Compound  Space group  Method  Calculated band gap [eV]
ZrRhSn  F-43m, cubic  r²SCAN  0.0
Cs2RbBiTe3  P213, cubic  HSE  2.1